Simulation summary

- InAlAsBi in P3m1, constrained to the InAlAsSb lattice: GGA-PBE DOS near EF (about ±0.2 eV) 0.165 states/eV per atom, average Fermi velocity 3.292 10⁵ m/s
- hexagonal yttrium oxide in P-3m1, under an applied pressure of 5 GPa: PBE0 theoretical lowest direct band-gap energy E_dir 6.872 eV; vs lab value: Y2O3 (Ia-3) at ambient pressure: band gap 5.6 eV (approximate value)
- NaGaSSe in P-6m2: PBE+D3(BJ) DOS near EF (about ±0.2 eV) 0.472 states/eV per atom
- Ga2Te5 (digallium pentatelluride) in I4/m: GGA-PBEsol (remark: doubtful) average electronic part of the relative permittivity 17.76, static refractive index n(0) averaged over directions 4.214
- NbO2 (niobium dioxide), 2D sheet: PBE+U workfunction 7.04 eV
- HfZr2TiN4 in C2/m: GGA-PBEsol atomic volume 11.1 A^3/atom
- RbSrLaWO6 in F-43m: r²SCAN average electron effective mass 0.69 mₑ
- B4AlP4As in Imm2: GFN1-xTB (tight binding) (remark: without LO-TO splitting) top zone-centre optical mode 730 cm-1
- rock-salt VN in Fm-3m: MS2 DOS near EF (about ±0.2 eV) 0.824 states/eV per atom, average Fermi velocity 4.272 10⁵ m/s
- Ag2PbSbI in P3m1, constrained to the Ag2PbAsI lattice: r²SCAN+rVV10 theoretical bandgap energy 0.32 eV
- SnGe4SeTe4 in R3m, [0001] axis strained uniaxially by +0.75%: GGA-PBEsol atomic volume 26.4 A^3/atom
- Co2HfSi2 in I4/mmm, -0.8% biaxial strain parallel to (001): GGA-PBEsol strain perpendicular to the (001) plane 0.608 %